With HSE06 hybrid DFT, we obtain for Hf₃Sb in Pm3̄n, cubic a lowest optical phonon at the zone centre (negative if imaginary) of 77.82 cm⁻¹.
With GFN1-xTB (tight binding), we obtain for PbSi4C5 in P3m1 a volume of 12.3 Å³ per atom.
Calculations on Cs2Bi2O5 in P1 with DFT (PBEsol) (remark: doubtful) yield a volume of 23.1 Å³ per atom.
Calculations on Cs₆H₄IBr in C2/m, monoclinic with MS-B86bl (remark: doubtful: it includes the strain energy of another functional's geometry) yield an energy of mixing from Cs3H2Br and Cs3H2I in the P-3m1 structure of 2.321 meV/atom.
With r2SCAN meta-GGA, we obtain for Mg2LaYPd2Si4 in C222 a formation energy of -0.78 eV per atom.
With r²SCAN+D4, we obtain for Cs₂ThBr₆ in P3̄m1, trigonal (remark: doubtful) a hole mass (harmonic mean over directions) of 1.553 m_e.
With r2SCAN meta-GGA, we obtain for GeCO₂Cl in C2/m, monoclinic a volume of 18.1 Å³ per atom.
With DFT-LDA, we obtain for alpha-TiAu (uniaxially strained by +2.4% along [001]) a density of states within about 0.2 eV of the Fermi level of 0.508 states/eV per atom, a mean Fermi velocity of 4.420 10⁵ m/s, an energy relative to the unstrained cell of 3.633 meV/atom and a uniaxial stress, positive in tension of 2.897 GPa.
Calculations on NaScIn₂Cl₆ in R3, rhombohedral with PET-MAD-S 1.6 (machine-learned potential) yield a bulk modulus of 17 GPa.
Calculations on TiIrNiGe in I4̄m2, tetragonal with r2SCAN meta-GGA yield a lowest optical phonon at the zone centre (negative if imaginary) of 121.6 cm⁻¹.
With PET-OMAD-S (machine-learned potential), we obtain for Hf2RuPd in Fm-3m a bulk modulus of 173 GPa.
With HSE06+D3(BJ), we obtain for GeGaSbSe in P3m1, trigonal a calculated band gap of 0.45 eV.